[DFT (r2SCAN)] Zr2Rh in I4/mcm, neutral Zr-on-Rh antisite, 24-atom cell: mean radial displacement of the defect's first coordination shell (positive outward) = 0.096 Å, max. displacement of host atoms = 0.104 Å
[PET-OMAD-S (machine-learned potential)] trigonal Sc2YN3 in P-3m1, trigonal, neutral Vac_Y, 24-atom cell, from the pure elements: defect formation enthalpy ΔHf = 8.86 eV